Computed values

We ran r²SCAN+U shifted to the HSE06 gap on PbBi$_2$Fe$_2$TiO$_9$ in Cmm2 and found that its photon energy at which the direct absorption coefficient reaches 1 μm⁻¹ is 3.59 eV, its calculated excess of the optical onset over the energy gap is 0.57 eV, its photon energy at which the direct absorption coefficient reaches 10 μm⁻¹ is 3.90 eV, its direct-transition absorption coefficient α(589 nm) is 0.00 per μm and its ideal solar cell efficiency η (thickness L = 0.5 μm, direct absorption) is 0.8 %.
When K$_3$MoF$_8$ in C2/c is calculated with r²SCAN+U shifted to the HSE06 gap, the photon energy at which the direct absorption coefficient reaches 1 μm⁻¹ is 6.09 eV, the calculated excess of the optical onset over the energy gap is 2.35 eV, the photon energy at which the direct absorption coefficient reaches 10 μm⁻¹ is 6.92 eV, the direct-transition absorption coefficient α(589 nm) is 0.00 per μm and the ideal solar cell efficiency η (thickness L = 0.5 μm, direct absorption) is 0.0 %.
When NaLiSe in Pnma is calculated with r²SCAN shifted to the HSE06 gap, the photon energy at which the direct absorption coefficient reaches 1 μm⁻¹ is 3.56 eV, the calculated excess of the optical onset over the energy gap is 0.07 eV, the photon energy at which the direct absorption coefficient reaches 10 μm⁻¹ is 4.49 eV, the direct-transition absorption coefficient α(589 nm) is 0.00 per μm and the ideal solar cell efficiency η (thickness L = 0.5 μm, direct absorption) is 1.1 %.
When BaSrNF in R3m is calculated with r²SCAN shifted to the HSE06 gap, the photon energy at which the direct absorption coefficient reaches 1 μm⁻¹ is 3.07 eV, the calculated excess of the optical onset over the energy gap is 0.26 eV, the photon energy at which the direct absorption coefficient reaches 10 μm⁻¹ is 3.38 eV, the direct-transition absorption coefficient α(589 nm) is 0.00 per μm and the ideal solar cell efficiency η (thickness L = 0.5 μm, direct absorption) is 3.8 %.
We ran r²SCAN shifted to the HSE06 gap on Cs$_3$Ca$_2$PaO$_6$ in C2/m and found that its photon energy at which the direct absorption coefficient reaches 1 μm⁻¹ is 4.67 eV, its calculated excess of the optical onset over the energy gap is 0.45 eV, its photon energy at which the direct absorption coefficient reaches 10 μm⁻¹ is 5.62 eV, its direct-transition absorption coefficient α(589 nm) is 0.00 per μm and its ideal solar cell efficiency η (thickness L = 0.5 μm, direct absorption) is 0.0 %.
We ran r²SCAN shifted to the HSE06 gap on Ba$_2$GdBiO$_6$ in C2/m and found that its photon energy at which the direct absorption coefficient reaches 1 μm⁻¹ is 3.83 eV, its calculated excess of the optical onset over the energy gap is 0.23 eV, its photon energy at which the direct absorption coefficient reaches 10 μm⁻¹ is 4.23 eV, its direct-transition absorption coefficient α(589 nm) is 0.00 per μm and its ideal solar cell efficiency η (thickness L = 0.5 μm, direct absorption) is 0.3 %.
When Zr(O$_2$)(SO$_4$) in Pnma is calculated with r²SCAN shifted to the HSE06 gap, the photon energy at which the direct absorption coefficient reaches 1 μm⁻¹ is 5.10 eV, the calculated excess of the optical onset over the energy gap is 0.93 eV, the photon energy at which the direct absorption coefficient reaches 10 μm⁻¹ is 6.01 eV, the direct-transition absorption coefficient α(589 nm) is 0.00 per μm and the ideal solar cell efficiency η (thickness L = 0.5 μm, direct absorption) is 0.0 %.
When ZnTaO3 in P-1 is calculated with r²SCAN shifted to the HSE06 gap, the photon energy at which the direct absorption coefficient reaches 1 μm⁻¹ is 2.96 eV, the calculated excess of the optical onset over the energy gap is 0.28 eV, the photon energy at which the direct absorption coefficient reaches 10 μm⁻¹ is 3.04 eV, the direct-transition absorption coefficient α(589 nm) is 0.00 per μm and the ideal solar cell efficiency η (thickness L = 0.5 μm, direct absorption) is 4.5 %.
When Rb$_2$BaSrBr$_6$ in P2$_1$/c is calculated with r²SCAN+rVV10 shifted to the HSE06 gap, the photon energy at which the direct absorption coefficient reaches 1 μm⁻¹ is 5.84 eV, the calculated excess of the optical onset over the energy gap is 0.07 eV, the photon energy at which the direct absorption coefficient reaches 10 μm⁻¹ is 6.57 eV, the direct-transition absorption coefficient α(589 nm) is 0.00 per μm and the ideal solar cell efficiency η (thickness L = 0.5 μm, direct absorption) is 0.0 %.
We ran r²SCAN shifted to the HSE06 gap on CsV$_3$O$_6$(SeO$_3$)$_2$ in P6$_3$ and found that its photon energy at which the direct absorption coefficient reaches 1 μm⁻¹ is 4.18 eV, its calculated excess of the optical onset over the energy gap is 0.15 eV, its photon energy at which the direct absorption coefficient reaches 10 μm⁻¹ is 4.57 eV, its direct-transition absorption coefficient α(589 nm) is 0.00 per μm and its ideal solar cell efficiency η (thickness L = 0.5 μm, direct absorption) is 0.0 %.
When Cs$_3$Y$_2$(NH$_2$)$_9$ in R-3c is calculated with r²SCAN shifted to the HSE06 gap, the photon energy at which the direct absorption coefficient reaches 1 μm⁻¹ is 4.38 eV, the calculated excess of the optical onset over the energy gap is 0.23 eV, the photon energy at which the direct absorption coefficient reaches 10 μm⁻¹ is 5.53 eV, the direct-transition absorption coefficient α(589 nm) is 0.00 per μm and the ideal solar cell efficiency η (thickness L = 0.5 μm, direct absorption) is 0.0 %.
We ran r²SCAN+U shifted to the HSE06 gap on La$_3$Cr$_4$AmO$_{12}$ in Pm and found that its photon energy at which the direct absorption coefficient reaches 1 μm⁻¹ is 3.26 eV, its calculated excess of the optical onset over the energy gap is 0.18 eV, its photon energy at which the direct absorption coefficient reaches 10 μm⁻¹ is 3.32 eV, its direct-transition absorption coefficient α(589 nm) is 0.00 per μm and its ideal solar cell efficiency η (thickness L = 0.5 μm, direct absorption) is 2.1 %.
We ran r²SCAN+rVV10 shifted to the HSE06 gap on C$_{12}$H$_{16}$OSe$_2$ in P-1 and found that its photon energy at which the direct absorption coefficient reaches 1 μm⁻¹ is 4.19 eV, its calculated excess of the optical onset over the energy gap is 0.32 eV, its photon energy at which the direct absorption coefficient reaches 10 μm⁻¹ is 4.79 eV, its direct-transition absorption coefficient α(589 nm) is 0.00 per μm and its ideal solar cell efficiency η (thickness L = 0.5 μm, direct absorption) is 0.0 %.
We ran r²SCAN+U+rVV10 shifted to the HSE06 gap on CrOF in Cmcm and found that its photon energy at which the direct absorption coefficient reaches 1 μm⁻¹ is 4.10 eV, its calculated excess of the optical onset over the energy gap is 0.01 eV, its photon energy at which the direct absorption coefficient reaches 10 μm⁻¹ is 4.87 eV, its direct-transition absorption coefficient α(589 nm) is 0.00 per μm and its ideal solar cell efficiency η (thickness L = 0.5 μm, direct absorption) is 0.0 %.
We ran r²SCAN shifted to the HSE06 gap on KGd(SO$_4$)$_2$·H$_2$O in P2$_1$/c and found that its photon energy at which the direct absorption coefficient reaches 1 μm⁻¹ is 7.47 eV, its calculated excess of the optical onset over the energy gap is 0.02 eV, its photon energy at which the direct absorption coefficient reaches 10 μm⁻¹ is 9.82 eV, its direct-transition absorption coefficient α(589 nm) is 0.00 per μm and its ideal solar cell efficiency η (thickness L = 0.5 μm, direct absorption) is 0.0 %.
When SrCaS$_2$ in P4/mmm is calculated with r²SCAN+rVV10 shifted to the HSE06 gap, the photon energy at which the direct absorption coefficient reaches 1 μm⁻¹ is 3.91 eV, the calculated excess of the optical onset over the energy gap is 0.50 eV, the photon energy at which the direct absorption coefficient reaches 10 μm⁻¹ is 4.18 eV, the direct-transition absorption coefficient α(589 nm) is 0.00 per μm and the ideal solar cell efficiency η (thickness L = 0.5 μm, direct absorption) is 0.2 %.
We ran r²SCAN shifted to the HSE06 gap on Ra$_3$Sc$_4$O$_9$ in R-3m and found that its photon energy at which the direct absorption coefficient reaches 1 μm⁻¹ is 5.30 eV, its calculated excess of the optical onset over the energy gap is 0.18 eV, its photon energy at which the direct absorption coefficient reaches 10 μm⁻¹ is 5.70 eV, its direct-transition absorption coefficient α(589 nm) is 0.00 per μm and its ideal solar cell efficiency η (thickness L = 0.5 μm, direct absorption) is 0.0 %.
We ran r²SCAN shifted to the HSE06 gap on TlYO$_3$ in R-3 and found that its photon energy at which the direct absorption coefficient reaches 1 μm⁻¹ is 3.21 eV, its calculated excess of the optical onset over the energy gap is 0.28 eV, its photon energy at which the direct absorption coefficient reaches 10 μm⁻¹ is 3.79 eV, its direct-transition absorption coefficient α(589 nm) is 0.00 per μm and its ideal solar cell efficiency η (thickness L = 0.5 μm, direct absorption) is 2.4 %.
We ran r²SCAN shifted to the HSE06 gap on Ra$_3$SiO$_5$ in I4/mcm and found that its photon energy at which the direct absorption coefficient reaches 1 μm⁻¹ is 5.18 eV, its calculated excess of the optical onset over the energy gap is 0.59 eV, its photon energy at which the direct absorption coefficient reaches 10 μm⁻¹ is 6.50 eV, its direct-transition absorption coefficient α(589 nm) is 0.00 per μm and its ideal solar cell efficiency η (thickness L = 0.5 μm, direct absorption) is 0.0 %.
We ran r²SCAN shifted to the HSE06 gap on K$_2$SeF$_6$ in P-3m1 and found that its photon energy at which the direct absorption coefficient reaches 1 μm⁻¹ is 5.73 eV, its calculated excess of the optical onset over the energy gap is 0.48 eV, its photon energy at which the direct absorption coefficient reaches 10 μm⁻¹ is 5.74 eV, its direct-transition absorption coefficient α(589 nm) is 0.00 per μm and its ideal solar cell efficiency η (thickness L = 0.5 μm, direct absorption) is 0.0 %.
When BaLaCoNbO$_6$ in P1 is calculated with r²SCAN+U shifted to the HSE06 gap, the photon energy at which the direct absorption coefficient reaches 1 μm⁻¹ is 3.98 eV, the calculated excess of the optical onset over the energy gap is 0.28 eV, the photon energy at which the direct absorption coefficient reaches 10 μm⁻¹ is 4.40 eV, the direct-transition absorption coefficient α(589 nm) is 0.00 per μm and the ideal solar cell efficiency η (thickness L = 0.5 μm, direct absorption) is 0.0 %.
When LiPbCeBr$_6$ in P-31c is calculated with r²SCAN+U shifted to the HSE06 gap, the photon energy at which the direct absorption coefficient reaches 1 μm⁻¹ is 5.49 eV, the calculated excess of the optical onset over the energy gap is 1.27 eV, the photon energy at which the direct absorption coefficient reaches 10 μm⁻¹ is 6.20 eV, the direct-transition absorption coefficient α(589 nm) is 0.00 per μm and the ideal solar cell efficiency η (thickness L = 0.5 μm, direct absorption) is 0.0 %.
When C$_{12}$H$_9$Cl$_4$NO in P-1 is calculated with r²SCAN+rVV10 shifted to the HSE06 gap, the photon energy at which the direct absorption coefficient reaches 1 μm⁻¹ is 4.47 eV, the calculated excess of the optical onset over the energy gap is 0.00 eV, the photon energy at which the direct absorption coefficient reaches 10 μm⁻¹ is 4.53 eV, the direct-transition absorption coefficient α(589 nm) is 0.00 per μm and the ideal solar cell efficiency η (thickness L = 0.5 μm, direct absorption) is 0.0 %.
We ran r²SCAN+U+rVV10 shifted to the HSE06 gap on LiFeBr$_4$ in I-4 and found that its photon energy at which the direct absorption coefficient reaches 1 μm⁻¹ is 3.09 eV, its calculated excess of the optical onset over the energy gap is 0.11 eV, its photon energy at which the direct absorption coefficient reaches 10 μm⁻¹ is 3.18 eV, its direct-transition absorption coefficient α(589 nm) is 0.00 per μm and its ideal solar cell efficiency η (thickness L = 0.5 μm, direct absorption) is 3.5 %.